DFT results

r²SCAN with a full core hole predicts that an O atom (neighbours Ga at 1.82 Å (which has 4 O), Zn at 1.98 Å (4 O), Zn at 2.02 Å (5 O), Zn at 2.11 Å (5 O)) in a-InGaZnO4 (cooling rate 3 K/ps) (defect-free, quenched sample 6, 1 eV broadening, energy scale calibrated to ZnO's measured peak) (remark: not checked against measurements; a learned potential made the glass) has an oxygen K-edge photoabsorption cross section at peak 1 of 2 of 0.88 Mb and an O K-edge absorption cross section at the 2nd of 2 peaks of 1.04 Mb.